r2SCAN run on Ge vacancy with added 4 H near the interface of pseudomorphic Si0.5Ge0.5 on Si(001), in the Si0.5Ge0.5, 3.5 Å away from interface 1 (remark: one site in one model; a nearby site is lower; a lower state of another sort isn't counted; not checked against measurements) finished: binding energy (positive if bound) relative to 4 separate atoms of interstitial H 8.1 Å into the Si0.5Ge0.5 (Fermi level at the VBM of Si0.5Ge0.5) = 7.75 eV